Calculated properties

## free pair of neutral chlorine and xenon atoms, lowest electronic state found, relative to the separate atoms
scalar-relativistic Hartree-Fock results
remark: not checked against measurements
interaction energy (2 Å apart): 5.559 eV
interaction energy (2.2 Å apart): 2.941 eV
interaction energy (2.4 Å apart): 1.605 eV
interaction energy (2.6 Å apart): 0.904 eV
interaction energy (2.8 Å apart): 0.513 eV

## the reaction RuO(dmbd)* → Ru(dmbd)* + O* on Ru(10-11), dmbd: 2,3-dimethylbutadiene
r2SCAN+rVV10//rev-vdW-DF2 results
remark: this method puts whole depositions too far uphill
reaction energy (each species adsorbed separately): -0.19 eV

## aqueous equilibrium [MoO3(OH)]⁻ + C3H4O4 ⇌ [MoO2(C3H2O4)(OH)(H2O)]⁻, ligand, in any protonation state: malonate
ωB97M-V/C-PCM//B3LYP-D4 with no outer waters results
remark: not checked against measurements, and ωB97M-V/SMD's mean absolute error on binding constants is 8.1 log units
log10 of the equilibrium constant at 25 °C: 3.2

## polar orthorhombic (Pca21) Hf0.5Zr0.5O2 with Y on 3.12% of the cation sites, Ga on 3.12% of the cation sites and compensating vacancies on 1.56% of the O sites, stress-free, one quasi-random Hf15Zr15YGaO63 cell
r²SCAN results
remark: not checked against measurements
mean optical permittivity: 4.81

## regular C-C bond with added 2 H near the interface of SiO2 on the polar faces of 4H-SiC (model 4), 1.1 Å into the 4H-SiC from interface 1, the Si face, (0001), of 4H-SiC against SiO2
r²SCAN results
remark: one site in one model; one charge is only metastable; the passivant doesn't stay bonded at the defect; the defect moves or rebonds away from this site; the same calculation in HSE06 missed its lab check
transition level above valence band of 4H-SiC (+4/+3): -0.05 eV
transition level above valence band of 4H-SiC (+4/+2): -1.29 eV
transition level above valence band of 4H-SiC (+3/+2): -2.53 eV

## gaseous AlMe2(SMe), name: (methanethiolato)dimethylaluminium
binary-encounter-Bethe (BEB) theory on Hartree-Fock orbitals with an ωB97M-V threshold results
remark: not checked against measurements
total electron-impact ionization cross section at 70 eV: 15.7 Å²
total electron-impact ionization cross section at 100 eV: 14.9 Å²
total electron-impact ionization cross section at 200 eV: 11.3 Å²
total electron-impact ionization cross section at 500 eV: 6.45 Å²
total electron-impact ionization cross section at 1000 eV: 3.85 Å²

## Mn in place of Ti paired with a vacancy of O at the 180° domain wall on (100) in tetragonal PbTiO3, with a and b clamped to SrTiO3, charge 0, defect at (0.5, 0.5, 0.5) and (0.5, 0.5, 0) of the non-polar parent's cell, one defect per 65 Å² of wall, wall moving held flat
r2SCAN+rVV10 results
remark: not checked against measurements
barrier for the same area of wall without the defect: 0.317 eV

## orthorhombic (oIII, Pca2_1) Hf0.25Zr0.75O2 with 4.69% of its oxygen sites left vacant without charge compensation, stress-free, one quasi-random Zr24Hf8O61 cell
HSE06 results
remark: not checked against measurements
calculated band gap (counting any defect levels): 2.14 eV

## Hf(OEt)4 adsorbed on TiN(111), with a full layer of NH in the places of the next N, coverage 0.68 per nm², intact
r2SCAN+rVV10 results
remark: not checked against measurements; an idealized termination; counts from the monomer, though the vapour can be largely dimers
adsorption energy (negative if bound): -1.37 eV

## lanthanum replacing hafnium paired with a vacancy of oxygen at the 180-degree domain wall on (010) in polar orthorhombic (Pca21) HfO2, with the tetragonal pattern kept and the polar layers in register, charge +1, defect at (0, 0, 0) and (0.25, -0.25, -0.25) of the non-polar parent's cell, 3-fold O site, one defect per 53 Å² of wall
LDA on r2SCAN+rVV10 geometries results
remark: not checked against measurements; the defect's form is only metastable; uncorrected for its images' field, which can attract the wall; the defect changes its form as the wall passes
size of its energy difference between the two domains: 0.443 eV

## gas-phase ion-pair formation e⁻ + AlH2(OiPr) → AlH(OiPr)⁺ + H⁻ + e⁻
PBE0-D3(BJ)//ωB97X-D3(BJ) results
remark: not checked against measurements
thermochemical threshold energy at 0 K: 9.57 eV

## AlH2(Me-amd) on RhAl(110) terminated by both Al and Rh, Me-amd: N,N'-dimethylacetamidinate
rev-vdW-DF2 results
remark: this method missed its lab check
adsorption energy (negative if bound): -3.40 eV
formation energy (against Al(s), CH4(g), NH3(g) and H2(g)): 0.70 eV

## bare (-111) surface of the monoclinic polymorph of ZrO2, ordered monolayer of the thiol C6H6S (R-SH → RS* + H*, R = phenyl, H* on a surface anion)
BEEF-vdW on rev-vdW-DF2 geometries results
remark: this kind of calculation missed its lab check; at one density or more, protons moved, so the layer isn't quite the equation's product
packing density with the lowest energy per molecule (out of 2.25 and 4.51): 2.25 molecules/nm²

## 3R-indium monoselenide, interstitial Ta (Ta_i)
DD-RSH-CAM results
remark: a lower state may be missing; spin-orbit coupling matters here, and is left out; less sure for a partly filled d or f shell; this method missed its lab check
transition level above valence band (+2/0): 1.19 eV
transition level below conduction band (+2/0): 0.26 eV
transition level above valence band (0/-1): 1.31 eV
transition level below conduction band (0/-1): 0.14 eV

## gaseous NiO2, name: nickel dioxide
r2SCAN-D4//ωB97X-D3(BJ) results
remark: not checked against measurements; the double hybrid and the other functionals disagree; a ground state's spin is unsure
anion vertical detachment energy: 3.19 eV

## alpha-quartz SiO2 (P3221), C on Si's site, charge +1, spin 1/2, about C1 symmetry, nucleus: Si with 4 O at 1.60 to 1.66 Å, 1.66 Å from the atom with the most spin
HSE06 results
remark: the isotropic part lacks core polarization
isotropic ²⁹Si hyperfine coupling a: 38.9 MHz
axial ²⁹Si hyperfine coupling b (A∥ = a + 2b): -0.93 MHz